Computed values

When the reaction of two HF with F(HO)2Si-OSiH3 is calculated with ωB97M-V (PySCF, basis: jul-cc-pV(Q+d)Z), the reaction energy is -0.150 eV.
When HF attack on (HO)3Si–OSiH3 is calculated with MP2 (PySCF, basis: jun-cc-pV(Q+d)Z), the reaction energy is -0.148 eV.
When the reaction of HF with H2Si in an H-capped Si4O4 ring is calculated with ωB97M-V (PySCF, basis: jun-cc-pV(Q+d)Z), the reaction energy is -0.403 eV.
We ran MP2 (Psi4) on the decomposition of F2(H3SiO)Si–SiF3 by loss of SiF2 and found that its reaction energy is 1.215 eV.